orthorhombic Cu1 Ga1 S1 Se1 (Pmm2, orthorhombic) was studied in PET-OMAD-S+D3(BJ) (machine-learned potential), where its formation energy per atom equals -0.52 eV atom⁻¹.

tetragonal O2 Sr1 Zn1 (P4/mmm, tetragonal) was studied in MACE-MPA-0 (machine-learned potential), where its bulk modulus B equals 107 GPa.

Mo6NiSe8 (R-3) was studied in MACE-MPA-0 (machine-learned potential), where its V/N equals 20.3 Å³/atom.

Within TPSS, orthorhombic ordered Zr₀.₅Ti₀.₅Si₂ (Pmmn, orthorhombic) (+2% biaxial strain in the (010) plane) is found to have a N(E) within ~0.4 eV of EF of 0.288 states/eV per atom.